First-principles data

We ran rev-vdW-DF2 on FeInNP [Pmm2, no. 25] (+1.5% biaxial strain in the (001) plane) and found that its density of states within about 0.2 eV of the Fermi energy is 0.550 states/eV per atom and its mean carrier speed at the Fermi energy is 3.570 10⁵ m/s.
When Sn4Ni3 [C2/m, no. 12] (+0.8% biaxial strain in the (010) plane) is calculated with DFT-PBE, the density of states within about 0.2 eV of the Fermi energy is 0.460 states/eV per atom, the energy relative to the unstrained structure is 1.042 meV/atom and the avg. in-plane stress (+ = tension) is 1.066 GPa.
When MoWNb [P3m1, no. 156] is calculated with DFT-r2SCAN, the density of states within about 0.2 eV of the Fermi energy is 0.463 states/eV per atom and the mean carrier speed at the Fermi energy is 8.023 10⁵ m/s.
When AlPtCoTi [Pmmm, no. 47] is calculated with DFT-PBE, the density of states within about 0.2 eV of the Fermi energy is 0.897 states/eV per atom and the mean carrier speed at the Fermi energy is 2.576 10⁵ m/s.
When Ti3Mn3InAs [Amm2] is calculated with DFT (LDA), the density of states within about 0.2 eV of the Fermi energy is 0.927 states/eV per atom, the degree of spin polarisation around E_F is -19.49 % and the maximum spin magnetic moment on a single atom is 2.018 μ_B.
When gray antimony (Sb) (-2% biaxial strain in the (0001) plane) is calculated with PBE+D3 (remark: doubtful), the density of states within about 0.2 eV of the Fermi energy is 0.130 states/eV per atom.
When Mg3Sb2As2P2 [Cmm2, no. 35] (+1% uniaxial strain along [010]) is calculated with DFT-r2SCAN, the density of states within about 0.2 eV of the Fermi energy is 0.224 states/eV per atom, the energy relative to the unstrained structure is 0.238 meV/atom and the longitudinal stress in uniaxial tension (+) or compression (−) is 0.351 GPa.
We ran DFT-PBE on ZrSi4C3Ge2 [P3m1] and found that its density of states within about 0.2 eV of the Fermi energy is 0.268 states/eV per atom.
When BaCuPbO4 [I4mm] (+2.25% biaxial strain in the (100) plane) is calculated with DFT (LDA), the density of states within about 0.2 eV of the Fermi energy is 0.436 states/eV per atom.
When RuMoN2 [Pnnm, no. 58] is calculated with WC, the density of states within about 0.2 eV of the Fermi energy is 0.773 states/eV per atom.
When ordered Sn0.5Ge0.5 [I-4m2, no. 119] is calculated with DFT (LDA), the density of states within about 0.2 eV of the Fermi energy is 0.461 states/eV per atom.
When Sn2Ag3Ni3 [Pmm2, no. 25] is calculated with DFT-r2SCAN, the density of states within about 0.2 eV of the Fermi energy is 0.565 states/eV per atom.
We ran DFT-PBEsol on Au and found that its density of states within about 0.2 eV of the Fermi energy is 0.284 states/eV per atom, its mean carrier speed at the Fermi energy is 13.36 10⁵ m/s, its VRH shear modulus G is 24.10 GPa, its VRH Young's modulus is 69.17 GPa, its elastic stiffness c11 is 194.9 GPa and its elastic stiffness c12 is 168.2 GPa. In the lab, Au (Fm-3m) shows a shear modulus of 27 GPa (approximate value), a Young's modulus of 78 GPa (isotropic), a C11 of 192.3 GPa (fcc, 298 K) and a C12 of 157 GPa (fcc, single crystal, 298 K).
When Heusler Ni2MnSn [Fm-3m] is calculated with rSCAN, the density of states within about 0.2 eV of the Fermi energy is 0.503 states/eV per atom, the mean carrier speed at the Fermi energy is 5.692 10⁵ m/s, the degree of spin polarisation around E_F is -22.99 % and the maximum spin magnetic moment on a single atom is 3.831 μ_B.
We ran DFT-PBEsol on cubic perovskite RuBaO3 and found that its density of states within about 0.2 eV of the Fermi energy is 0.612 states/eV per atom, its degree of spin polarisation around E_F is 4.08 % and its maximum spin magnetic moment on a single atom is 0.968 μ_B.
We ran revTPSS on HfBaSiCl [R3m, no. 160] and found that its density of states within about 0.2 eV of the Fermi energy is 0.520 states/eV per atom and its mean carrier speed at the Fermi energy is 4.139 10⁵ m/s.
When L12 Pt3Mn is calculated with LDA (VWN), the density of states within about 0.2 eV of the Fermi energy is 0.856 states/eV per atom, the mean carrier speed at the Fermi energy is 3.741 10⁵ m/s, the degree of spin polarisation around E_F is 27.65 % and the maximum spin magnetic moment on a single atom is 3.637 μ_B. As measured, it has an ordered moment of 3.6 μB (Cu3Au type, for Mn, 77 K, atomically ordered).
We ran SCAN on Ta2HfGe6 [C222, no. 21] and found that its density of states within about 0.2 eV of the Fermi energy is 0.244 states/eV per atom.
When Nb2TaC3 [P-6m2, no. 187] is calculated with DFT-PBEsol, the density of states within about 0.2 eV of the Fermi energy is 0.837 states/eV per atom.
When InBP2 [P3m1, no. 156] is calculated with LDA (VWN), the density of states within about 0.2 eV of the Fermi energy is 0.105 states/eV per atom.
When MoBaO2S [P4/mmm, no. 123] is calculated with WC, the density of states within about 0.2 eV of the Fermi energy is 0.450 states/eV per atom.
We ran DFT-PBE on Mn6CdGaC2 [P4/mmm] and found that its density of states within about 0.2 eV of the Fermi energy is 0.821 states/eV per atom, its degree of spin polarisation around E_F is -22.77 % and its maximum spin magnetic moment on a single atom is 2.902 μ_B.
We ran DFT-PBEsol on AuMgNa4 [I422, no. 97] and found that its density of states within about 0.2 eV of the Fermi energy is 0.399 states/eV per atom.
We ran DFT-PBEsol on Al3CuNiCo [P4mm, no. 99] (on the lattice of PtNiCuAl3) and found that its density of states within about 0.2 eV of the Fermi energy is 0.329 states/eV per atom, its degree of spin polarisation around E_F is 9.72 % and its maximum spin magnetic moment on a single atom is 0.512 μ_B.
We ran MS2 on hexagonal VBaSe3 [P63/mmc, no. 194] (spins alternating (0001) planes) and found that its density of states within about 0.2 eV of the Fermi energy is 1.054 states/eV per atom and its maximum spin magnetic moment on a single atom is 1.142 μ_B.
When CdSc6B2Sb [P4/mmm, no. 123] (+3.6% uniaxial strain along [001], other dimensions held) is calculated with DFT-PBEsol, the density of states within about 0.2 eV of the Fermi energy is 0.682 states/eV per atom, the energy relative to the unstrained structure is 13.44 meV/atom and the longitudinal stress in uniaxial tension (+) or compression (−) is 5.978 GPa.
We ran LAK on TiNbMoSi6 [P2] and found that its density of states within about 0.2 eV of the Fermi energy is 0.299 states/eV per atom.
When ReHfS2Se2 [P3m1, no. 156] (-1.5% biaxial strain in the (0001) plane) is calculated with PBE+D3(BJ), the density of states within about 0.2 eV of the Fermi energy is 0.573 states/eV per atom, the energy relative to the unstrained structure is 6.582 meV/atom and the avg. in-plane stress (+ = tension) is -3.262 GPa.
We ran DFT (LDA) on D022 Ni3V and found that its density of states within about 0.2 eV of the Fermi energy is 0.667 states/eV per atom and its mean carrier speed at the Fermi energy is 2.737 10⁵ m/s.
We ran LAK on NiVSi [F-43m, no. 216] and found that its density of states within about 0.2 eV of the Fermi energy is 1.042 states/eV per atom, its mean carrier speed at the Fermi energy is 1.626 10⁵ m/s, its degree of spin polarisation around E_F is 98.92 % and its maximum spin magnetic moment on a single atom is 0.953 μ_B.
We ran DFT-PBEsol on Ti4WC5 [R-3m, no. 166] and found that its density of states within about 0.2 eV of the Fermi energy is 0.245 states/eV per atom.
When β-AlNi is calculated with DFT-PBEsol, the density of states within about 0.2 eV of the Fermi energy is 0.410 states/eV per atom and the mean carrier speed at the Fermi energy is 7.079 10⁵ m/s.